Simulation summary

| crystal | symmetry | system | functional | remark | result |
|---|---|---|---|---|---|
| tetragonal BaZnAlSi2 | I-4m2, No. 119 | neutral Ba vacancy (VBa), 25-atom supercell, referenced to the pure elements | DFT-r2SCAN | - | defect formation energy 2.1 eV |
| rhombohedral Sb10Se3 | R-3m, No. 166 | Br at the Se position (BrSe) (6-fold site), sublattice concentration 1/12 | TM | doubtful: it includes the strain energy of another functional's geometry | substitution energy 0.3 eV |
| rhombohedral Sc8C3Se3O | R-3m, No. 166 | B at the C position (BC), sublattice concentration 1/6 | DFT-PBEsol | - | density of states within about 0.4 eV of the Fermi level 0.410 states/eV per atom |
| LaZnPS | R-3m | neutral Zn vacancy, 32-atom cell | DFT-PBEsol | doubtful | net spin moment of the cell 0.000 μB; largest spin moment on one atom 0.000 μB |
| Bi2Te3-type In2Te3 | R-3m | Nb substituting for In, 1 in 14 | DFT-HSE06 | - | density of states within about 0.4 eV of the Fermi level 0.173 states/eV per atom |
| orthorhombic Sr2Ca2SO3 | Imm2, No. 44 | - | LMBJ | - | mean electron mass 0.63 m_e |
| Nb6MnAl | Pm-3 | neutral Mn-on-Al antisite, 32-atom cell | DFT-r2SCAN | - | density of states within about 0.4 eV of the Fermi level 0.788 states/eV per atom |
| AuCu3-type UPb3 | Pm-3m | - | HISS | not the ground state | net moment 0.7 μB/atom |